First-principles data

Within r2SCAN, Ca5Zn7Mo6O30 [P1, triclinic] is found to have a shear modulus μ of 31 GPa and a Young's modulus of elasticity of 80 GPa.
Within r2SCAN, Nd2MgGeO6 [P21/c, monoclinic] is found to have a shear modulus μ of 95 GPa and a Young's modulus of elasticity of 239 GPa.